Simulation summary

r²SCAN gives Re on Zn's site in MgZn3Se4 [P-43m] (an ordered alloy) a Re–Se nearest-neighbour bond length for charge +3 of 2.37 Å, an off-center displacement of Re (charge state +3) of 0.02 Å, a Re–Se nearest-neighbour bond length for charge +2 of 2.40 Å, an off-center displacement of Re (charge state +2) of 0.02 Å, a Re–Se nearest-neighbour bond length for charge 0 of 2.45 Å and an off-center displacement of Re (charge state 0) of 0.11 Å.